Within PBEsol, Hf1 N1 Zr3 in Pm-3m (remark: without LO-TO splitting) is found to have a highest phonon wavenumber at q = 0 (without LO–TO splitting) of 503 cm⁻¹.
antiperovskite Co3ZnC was studied in PBEsol (remark: without LO-TO splitting), where its highest phonon wavenumber at q = 0 (without LO–TO splitting) equals 656 cm⁻¹.
Al2 Ba1 O4 in Ama2 ((001)-plane biaxial strain: +2%, cell clamped out of plane) was studied in PBEsol (remark: without LO-TO splitting), where its highest phonon wavenumber at q = 0 (without LO–TO splitting) equals 888 cm⁻¹.
Within PBEsol, Cu4 La3 Lu1 O4 in I4mm (remark: without LO-TO splitting) is found to have a highest phonon wavenumber at q = 0 (without LO–TO splitting) of 586 cm⁻¹.
Within r2SCAN, Hg4ZnS5 in I-4m2 (-0.5% uniaxial strain along [100]) (remark: without LO-TO splitting) is found to have a highest phonon wavenumber at q = 0 (without LO–TO splitting) of 284 cm⁻¹.
Al3 As6 Ga2 Sb1 in P3m1 was studied in PET-OMat-S (machine-learned potential) (remark: without LO-TO splitting), where its highest phonon wavenumber at q = 0 (without LO–TO splitting) equals 350 cm⁻¹.
Al1 Ca1 In1 Te4 in P4/nbm was studied in PBEsol (remark: without LO-TO splitting), where its highest phonon wavenumber at q = 0 (without LO–TO splitting) equals 321 cm⁻¹.
Within PBEsol, Bi1 Br6 K1 Na2 in R3 ((0001) biaxial strain, ε = +0.8%) (remark: without LO-TO splitting) is found to have a highest phonon wavenumber at q = 0 (without LO–TO splitting) of 162 cm⁻¹.
B2 In1 S1 Sc4 in P-6m2 was studied in PBEsol (remark: without LO-TO splitting), where its highest phonon wavenumber at q = 0 (without LO–TO splitting) equals 554 cm⁻¹.
Bi2 Ca1 Mg1 Rb2 in P-4m2 was studied in LDA (remark: without LO-TO splitting), where its highest phonon wavenumber at q = 0 (without LO–TO splitting) equals 215 cm⁻¹.
Within PBEsol, Ru1 Ti2 Zn1 in P4/mmm (uniaxial ε_[001] = +2%, ε_⊥ = 0) (remark: without LO-TO splitting) is found to have a highest phonon wavenumber at q = 0 (without LO–TO splitting) of 298 cm⁻¹.
Mg7 S2 Se3 Te2 in R3m ((0001) biaxial strain, ε = +2%) was studied in r2SCAN (remark: without LO-TO splitting), where its highest phonon wavenumber at q = 0 (without LO–TO splitting) equals 384 cm⁻¹.